Computed values

At the B3LYP-D4/C-PCM with 12 explicit outer waters level, aqueous [SbOCl(OH)4]²⁻ (octahedral, singlet) shows a mean bond length from Sb to Cl of 2.561 Å, a mean bond length from Sb to oxo of 1.933 Å, a mean bond length from Sb to hydroxide of 2.030 Å, a number of hydrogen bonds donated to the outer waters of 4 and a number of hydrogen bonds accepted from the outer waters of 9. At the r²SCAN+rVV10 level, Gd,Ce-codoped t-ZrO2 (P42/nmc) with 6.25% Gd and 3.12% Ce on the cation sublattice and 1.56% of O sites vacant for charge compensation (fully relaxed Zr29Gd2CeO63 supercell, one special quasi-random structure) shows an effective coordination number of Gd of 7.8, a mean bond length of Gd of 2.345 Å, an effective coordination number of Zr of 6.7, a mean bond length of Zr of 2.156 Å, an effective coordination number of Ce of 7.8 and a mean bond length of Ce of 2.318 Å. According to ωB97M-V//ωB97X-D3(BJ), the gas-phase dissociative electron attachment e⁻ + BMe2Br → BMe2⁻ + Br (remark: not checked against measurements) has a thermochemical threshold energy at 0 K of 4.50 eV. According to LAK on r²SCAN geometries, an O atom (bonded to 2 In and 1 Ga at 1.83 to 2.10 Å) in amorphous form of InGaZnO4 (no defects, quench #6) (remark: such values missed their lab check; a learned potential made the glass) has a quadrupole coupling C_Q of ¹⁷O of 3.58 MHz. According to harmonic transition-state theory on RPBE//rev-vdW-DF2, the fragmentation of adsorbed SiCl2CH2CHCH2 into CH2CHCH2 and SiCl2 adspecies on Si-terminated CoSi2(111) has a log10 of the forward rate constant in s⁻¹ (200 °C) of 9.2, a log10 of the forward rate constant in s⁻¹ (300 °C) of 10.1, a log10 of the forward rate constant in s⁻¹ (400 °C) of 10.7 and a log10 of the backward rate constant in s⁻¹ (300 °C, per site at unit coverages) of 10.1. At the PBE0-D3(BJ)/SMD//B3LYP-D4 level, Si-F bond cleavage in Si(SiH3)3-F (cluster model of halogen-etched Si) by aqueous OH⁻ (6 extra explicit H2O, [etchant] = 1 M, associative pathway) (remark: this method missed its lab check; rough, as its top isn't a saddle) shows a Gibbs energy barrier at 25 °C (largest rise from the reactants or any minimum reached first) of 26.4 kJ/mol and a log10 of the Eyring rate per bond in s⁻¹ (25 °C, 1 mol/L of etchant) of 8.2. At the RPBE//rev-vdW-DF2 level, the reaction Hacac* → acac* + H* on Ir(111) (Hacac: acetylacetone (enol), acac: acetylacetonate) (remark: the reactant is unbound in this method, so this means little) shows an activation barrier from the adsorbed reactant of 0.54 eV. At the optB88-vdW//rev-vdW-DF2 level, Cu(111) with adsorbed CH3C(CH)OH (remark: the same calculation in rev-vdW-DF2 missed its lab check) shows a formation energy (against CH4(g), H2O(g) and H2(g)) of 3.39 eV. At the DFT (PBEsol) level, anatase TiO2 with 1 Pb for Ti and 1 O vacancy in 12 formula units (lowest arrangement found, stress-free, space group P1, the ideal anatase cell's axes a ≤ b) (remark: not checked against measurements; the anatase cell is partly reconstructed) shows a lattice constant a of 3.481 Å, a lattice constant b of 3.725 Å, a lattice constant c of 10.835 Å, a volume per formula unit of 35.10 Å³ and a largest deviation of a cell angle from 90° of 2.5 degrees. According to DFT (r2SCAN), an Be atom dissolved interstitially in amorphous Si3N4 (averaged over the lowest-energy site in each cell) (remark: not checked against measurements; a learned potential made the glass; the guest binds to a flaw of the glass in some cells) has a transition level above valence band (+2/0) of 1.54 eV. At the RPBE on rescaled rev-vdW-DF2 geometries level, boron incorporated at one Al lattice site 1.1 Å beneath the Al3Ti(110) surface (Al-terminated) (B moves off-site on relaxation) (remark: the same calculation in rev-vdW-DF2 missed its lab check on pure metals) shows a substitution energy (B taken from gaseous BH3 minus 3/2 H2, Al returned to solid Al) of 1.26 eV and a segregation energy (from the like site 4.0 Å deep, negative if this site is favored) of 0.62 eV. At the ωB97M-V//ωB97X-D3(BJ) level, the gas-phase dissociation TeOBr⁻ → TeO + Br⁻ (remark: not checked against measurements; a ground state's spin is unsure) shows a dissociation energy at 0 K of 1.02 eV.